First-principles data

At the vdW-DF2 level, Si(nPr)Cl3 adsorbed on Mo(110), with half a layer of O in threefold hollows (2×1) (coverage 0.89 per nm², reacted: split into SiC3H7Cl2 (on O) and Cl (on Mo), 1 Si-Cl bond opened) (remark: not checked against measurements; other products may be lower) shows a reactive adsorption energy from the gas (negative if exothermic) of -1.63 eV.